{"formula": "gas-phase dissociative electron attachment e⁻ + Si(NMe2)3(OiPr) → Si(NMe2)3 + OiPr⁻", "xc": "r²SCAN-D4//ωB97X-D3(BJ)", "remark": "not checked against measurements", "0 K thermochemical threshold energy [eV]": 3.22}
{"formula": "gas-phase dissociative electron attachment e⁻ + Si(nBu)F3 → SiF3 + nBu⁻", "xc": "PBE0-D3(BJ)//ωB97X-D3(BJ)", "remark": "not checked against measurements", "0 K thermochemical threshold energy [eV]": 4.22}
{"formula": "gas-phase dissociative electron attachment e⁻ + AlMe(SH) → AlMe + SH⁻", "xc": "r²SCAN-D4//ωB97X-D3(BJ)", "remark": "not checked against measurements", "0 K thermochemical threshold energy [eV]": 0.64}
{"formula": "Fe(CO)2(NO)⁺ + NO + 2e⁻ channel in electron ionization of gas-phase Fe(CO)2(NO)2", "xc": "r²SCAN-D4//ωB97X-D3(BJ)", "remark": "not checked against measurements", "0 K thermochemical threshold energy [eV]": 10.25}
{"formula": "the gas-phase dissociative ionization e⁻ + CFCl2Br → CFCl2 + Br⁺ + 2 e⁻", "xc": "r²SCAN-D4//ωB97X-D3(BJ)", "0 K thermochemical threshold energy [eV]": 14.20}
{"formula": "electron-attachment-induced dissociation of gaseous OH into H⁻ and a neutral oxygen atom", "xc": "PBE0-D3(BJ)//ωB97X-D3(BJ)", "remark": "not checked against measurements", "0 K thermochemical threshold energy [eV]": 3.73}
{"formula": "gas-phase dissociative ionization e⁻ + AsH2(OMe) → AsH(OMe) + H⁺ + 2 e⁻", "xc": "r²SCAN-D4//ωB97X-D3(BJ)", "remark": "not checked against measurements", "0 K thermochemical threshold energy [eV]": 16.48}
{"formula": "gas-phase dissociative electron attachment e⁻ + Ru(C2Me2)(CO)4 → Ru(C2Me2)(CO)3⁻ + CO", "case": "C2Me2: 2-butyne", "xc": "r²SCAN-D4//ωB97X-D3(BJ)", "remark": "not checked against measurements", "0 K thermochemical threshold energy [eV]": -0.44}
{"formula": "polar dissociation of an isolated CH2FCF3 molecule to CH2FCF2⁺ and F⁻ by electron impact", "case": "parent molecule: 1,1,1,2-tetrafluoroethane", "xc": "ωB97M-V//ωB97X-D3(BJ)", "remark": "not checked against measurements", "0 K thermochemical threshold energy [eV]": 10.25}
{"formula": "gas-phase dissociative electron attachment e⁻ + GaMePh → GaPh + CH3⁻", "xc": "ωB97M-V//ωB97X-D3(BJ)", "remark": "not checked against measurements", "0 K thermochemical threshold energy [eV]": 1.31}
{"formula": "the gas-phase dissociative electron attachment e⁻ + Mo(NtBu)F2 → Mo(NtBu)F + F⁻", "xc": "r²SCAN-D4//ωB97X-D3(BJ)", "remark": "not checked against measurements", "0 K thermochemical threshold energy [eV]": 2.10}
{"formula": "ion-pair process e⁻ + CoCl2(C2H4) → [CoCl2]⁻ + [C2H4]⁺ + e⁻ (gas phase)", "xc": "ωB97M-V//ωB97X-D3(BJ)", "remark": "not checked against measurements", "0 K thermochemical threshold energy [eV]": 8.23}
{"formula": "gas-phase dissociative electron attachment e⁻ + CuCp(C2H4) → Cu(C2H4) + Cp⁻", "xc": "B2GP-PLYP-D3(BJ)//ωB97X-D3(BJ)", "remark": "not checked against measurements", "0 K thermochemical threshold energy [eV]": 2.19}
{"formula": "gas-phase dissociative ionization e⁻ + BMe(PH3) → BMe + PH3⁺ + 2 e⁻", "xc": "CCSD(T)//ωB97X-D3(BJ)", "remark": "not checked against measurements; a ground state's spin is unsure", "0 K thermochemical threshold energy [eV]": 9.82}
{"formula": "the gas-phase ion-pair formation e⁻ + BCl2(Me-amd) → BCl(Me-amd)⁺ + Cl⁻ + e⁻", "case": "Me-amd: N,N'-dimethylacetamidinato", "xc": "ωB97M-V//ωB97X-D3(BJ)", "remark": "not checked against measurements", "0 K thermochemical threshold energy [eV]": 6.26}
{"formula": "the gas-phase dissociative ionization e⁻ + AlCl3(NHMe2) → AlCl3 + HNMe2⁺ + 2 e⁻", "xc": "B2GP-PLYP-D3(BJ)//ωB97X-D3(BJ)", "remark": "not checked against measurements", "0 K thermochemical threshold energy [eV]": 10.07}